Q: What does r²SCAN give for monoclinic SrLaZnRuO6 in Pc?
A: The density ρ is 6.56 g/cc, the energy relative to the most stable decomposition products is -12 meV per atom and the E_coh per atom is 5.44 eV per atom.

Task: estimate the r²SCAN result for tetragonal TaPt6Al in P4/mmm.
Answer: density ρ 18.80 g/cc, energy relative to the most stable decomposition products 1 meV per atom, E_coh per atom 6.47 eV per atom and Fermi-level density of states 0.16 per eV per atom